optB88-vdW//r²SCAN+rVV10 predicts that an inhibitor layer of 1,3-diisopropylimidazol-2-ylidene (bound by IiPr → IiPr*) on Cu (111), bare (supercell area of 1.48 nm²) (remark: r2SCAN+rVV10 missed its lab check on layers' densities and losses) has an areal density at saturation (limit: no sites left, or further molecules bound more than 0.5 eV less strongly than the first) of 1.3 molecules per nm².
harmonic transition-state theory on rev-vdW-DF2 predicts that SiCl2SiCl3(ads) → SiCl3(ads) + SiCl2(ads) on mixed-terminated (Co/Si) CoSi(100) (remark: this method missed its lab check on barriers; the saddle has no imaginary mode on a rigid slab; the barrier may be far too high, as the path may not begin at the reactant's lowest pose) has a 300 °C reverse rate constant per site at unit coverages, log10(k/s⁻¹) of 6.3.
hybrid DFT (HSE06) predicts that a Si dangling bond (backed by two Si and one O) with added H near the interface of La-doped HfO2/SiO2 on Si(001) (0.5 Å into the Si from interface 1, the upper (001) face of Si against SiO2) (remark: one site in one model; a lower structure may be missing; this method missed its lab check) has an energy of passivation with H2 molecules as the source or sink of atoms (EF midway between the Si VBM and CBM, negative if exothermic) of -1.37 eV.
rev-vdW-DF2 predicts that interstitial hydrogen beneath the stepped Ir(211) surface (H: 1.4 at./nm², strongest-binding site ≤ 2.15 Å deep) has a maximal displacement magnitude among host atoms of 0.14 Å and a deformation energy E_def of the host lattice of 0.31 eV.